Computed values

Task: estimate the DFT (PBEsol) result for Cs2CdSnTeSe3 [No. 35].
Answer: ΔEf -0.8 eV atom⁻¹

Q: What does MACE-MPA-0 (machine-learned potential) give for Pt2NiAg3 [No. 12]?
A: The ΔEf is 0.1 eV atom⁻¹.